DFT results

When BeMg₂ZnSeTe₃ in Amm2, No. 38 is calculated with DFT (r2SCAN), the directionally averaged hole effective mass (harmonic mean) is 0.391 m_e.